{"compound": "Zn3PCl2F", "space_group": "Pm", "method": "r2SCAN", "net spin moment [μ_B/atom]": 0.00}
{"compound": "K2W2O7", "space_group": "P21/c", "method": "r2SCAN", "net spin moment [μ_B/atom]": 0.00}
{"compound": "Ga4Si3P3N13", "space_group": "P-43n", "method": "r2SCAN", "V/N [Å^3/atom]": 11.2}
{"compound": "MgSnO2(OH)2", "space_group": "C2/m", "system": "scheme: MBD-FI, parts: layers", "method": "HSE06 without dispersion (on r2SCAN+rVV10's structures)", "E_exf (HSE06, no dispersion) [meV Å⁻²]": 45.1}
{"compound": "Ti9Ta3Pd2Au14C8", "space_group": "P-3m1", "method": "r2SCAN", "net spin moment [μ_B/atom]": 0.00}
{"compound": "Zr2TeO6", "space_group": "P21/c", "method": "r2SCAN", "V/N [Å^3/atom]": 12.3}
{"compound": "LiZnGaAs2", "space_group": "P-4m2", "method": "r2SCAN", "rigidity modulus [GPa]": 45, "elastic modulus [GPa]": 110}
{"compound": "Rh3PdIn4", "space_group": "I4/mmm", "system": "(110) surface", "method": "r2SCAN", "surface energy γ [J/m^2]": 1.19}
{"compound": "Zr2TiN3", "space_group": "I4/mmm", "method": "r2SCAN", "density ρ [g/cm3]": 6.65, "energy relative to the most stable decomposition products [meV atom⁻¹]": 64, "cohesion energy [eV atom⁻¹]": 6.96, "Fermi-level density of states [per eV per atom]": 0.38}
{"compound": "TaPt", "space_group": "P4/nmm", "method": "r2SCAN", "net spin moment [μ_B/atom]": 0.00}
{"compound": "Bi7Cu8GeS16", "space_group": "Pm", "method": "r2SCAN", "V/N [Å^3/atom]": 21.6}
{"compound": "CsBaBiTeO6", "space_group": "P4/nmm", "method": "r2SCAN", "hydrogenic donor binding energy [meV]": 12.68, "effective donor Bohr radius aD [Å]": 25.0, "ε_static (point-charge screening)": 22.7}
{"compound": "LaTaO4", "space_group": "C2/c", "method": "r2SCAN", "ΔHf [eV atom⁻¹]": -3.52}
{"compound": "Nb2AuC", "space_group": "P63/mmc", "system": "(0001) face", "method": "r2SCAN", "adsorption energy of the undissociated H2O molecule with the r²SCAN meta-GGA [eV]": -0.76}
{"compound": "ZrMnGe", "space_group": "P63mc", "method": "r2SCAN", "V/N [Å^3/atom]": 17.1}
{"compound": "V3Si5As", "space_group": "C2", "method": "r2SCAN+rVV10", "rigidity modulus [GPa]": 157, "elastic modulus [GPa]": 365}
{"compound": "K6Bi2O", "space_group": "R-3", "system": "(3-2-12) face", "method": "r2SCAN+rVV10", "surface energy γ [J/m^2]": 0.33}
{"compound": "IrSbP", "space_group": "P21/c", "method": "r2SCAN+rVV10", "ΔHf [eV atom⁻¹]": -0.64}
{"compound": "Tl2GeO3", "space_group": "P-1", "system": "(010) surface", "method": "r2SCAN", "surface energy γ [J/m^2]": 0.25}
{"compound": "BaTa2O6", "space_group": "Fm-3m", "method": "r2SCAN", "calculated lowest direct bandgap [eV]": 2.49, "measured": "BaTa2O6 (tetragonal, P4/mbm): band gap = 3.8 eV"}
{"compound": "Sc2Pt5Al", "space_group": "Pbam", "method": "r2SCAN", "density ρ [g/cm3]": 14.34, "energy relative to the most stable decomposition products [meV atom⁻¹]": 3, "cohesion energy [eV atom⁻¹]": 6.21, "Fermi-level density of states [per eV per atom]": 0.58}
{"compound": "Cd3S2BrCl", "space_group": "P213", "method": "r2SCAN+rVV10", "ΔHf [eV atom⁻¹]": -0.90}
{"compound": "Zn23PdO24", "space_group": "C2/m", "method": "r2SCAN", "ΔHf [eV atom⁻¹]": -1.46}
{"compound": "B3S4Cl", "space_group": "Cmc21", "method": "r2SCAN", "net spin moment [μ_B/atom]": 0.00}
{"compound": "W4As", "space_group": "P4/nmm", "method": "r2SCAN", "ΔHf [eV atom⁻¹]": 0.06}
{"compound": "KSrTiTaN4", "space_group": "P4/nmm", "method": "r2SCAN", "ΔHf [eV atom⁻¹]": -1.27}
{"compound": "Pr2IrCu", "space_group": "P21/m", "method": "PBEsol", "rigidity modulus [GPa]": 25, "elastic modulus [GPa]": 66}
{"compound": "In17NbMo2TcO36", "space_group": "P1", "method": "r2SCAN", "ΔHf [eV atom⁻¹]": -1.90}
{"compound": "Mg4NbV4P15O48", "space_group": "P1", "system": "(10-1) face", "method": "r2SCAN+U", "remark": "may be polar", "surface energy γ [J/m^2]": 1.25}
{"compound": "ZnSi5P", "space_group": "P-3m1", "method": "HSE06", "calculated energy band gap [eV]": 0.61}
{"compound": "In2Ti2Mo2N3", "space_group": "R-3m", "method": "r2SCAN", "rigidity modulus [GPa]": 76, "elastic modulus [GPa]": 201}
{"compound": "GaS", "space_group": "R-3m", "method": "r2SCAN+rVV10", "rigidity modulus [GPa]": 23, "elastic modulus [GPa]": 57}